| Compound | Case | Functional | Surface energy σ [J m⁻²] |
|---|---|---|---|
| TlSe-type TlInTe2(101) slab | 10.8 Å film | PET-OMat-S (machine-learned potential) | 0.27 |